Calculated properties

According to a mean-field microkinetic model on RPBE//rev-vdW-DF2 (worse than guessing on published processes), thermal ALD of WSi2 on Si-terminated tetragonal WSi2(112) from WCl6, then SiH2Cl2 (doses: 10 Pa for 2 s then 100 Pa for 10 s, with 5 s purges) (remark: this model missed its lab check; some by-products' volatility is assumed; saturation is unsure, as dense layers rebuild the surface; no growth of WSi2; that may be false, as this functional puts deposition too far uphill) has a net Si growth per cycle at 200 °C of 0.00 atoms/nm², a net W growth per cycle at 200 °C of 0.00 atoms/nm², a net Si growth per cycle at 300 °C of -0.26 atoms/nm² and a net W growth per cycle at 300 °C of -0.13 atoms/nm². At the r2SCAN + Landauer transport level, C at the Σ9 (114)[1-10] symmetric tilt grain boundary in bcc W (interstitial, 2.35 solute atoms/nm²) (remark: this method missed its lab check on pure metals' clean boundaries; the functionals differ widely on the added resistance; may not be converged) shows an impurity-induced excess boundary resistance (resistance × area) of 0.1 fΩ m², a Sharvin-corrected specific resistance of 1.43 fΩ m², a R̄ of 55.3 % and a Landauer conductance divided by cross-sectional area of 0.3883 ×10¹⁵ S/m².